[r²SCAN] Al7BN8 in Cm, Bi on B's site, an ordered alloy: nearest-neighbor Bi-N distance (charge state -2) = 2.32 Å, Bi displacement from the ideal lattice site, charge state -2 = 0.30 Å